Simulation summary

Within WC, tetragonal CoRh₂As in I4/mmm (on the lattice of Rh2CoSb) is found to have a net magnetization of 0.57 μB/atom. orthorhombic Ru₃Cr₅ in Cmmm was studied in PBEsol+SOC, where its net magnetization equals 0.01 μB/atom. Within DFT-LDA, cubic Cu₃SrGe₄O₁₂ in Im-3 is found to have a net magnetization of 0.15 μB/atom. orthorhombic Ni₄PtCo₂Fe in Pmmm was studied in r²SCAN, where its net magnetization equals 1.27 μB/atom. Within HSE, HfTi2VN4 in Cm (on the lattice of HfZr2VN4) is found to have a net magnetization of 0.01 μB/atom. Within r2SCAN+rVV10, trigonal TaMo₂VSe₈ in P3m1 (-1.5% uniaxial strain along [11-20]) is found to have a net magnetization of 0.14 μB/atom. Within HSE, tetragonal CuIrBa₂O₆ in I4/m (+3% biaxial strain in the (100) plane) (remark: doubtful) is found to have a net magnetization of 0.40 μB/atom. trigonal NiSr₃Sb₂O₉ in P-3m1 was studied in r2SCAN+SOC, where its net magnetization equals 0.13 μB/atom.